rev-vdW-DF2//r2SCAN+rVV10 gives the reaction SiCl4 → SiCl3* + Cl* on amorphous HfO2 with 6.7 OH per nm² (1.19 nm² cell) (remark: not checked against measurements; one patch of a glass that a learned potential made) an adsorbed-product state energy with respect to the isolated reactants of -0.99 eV.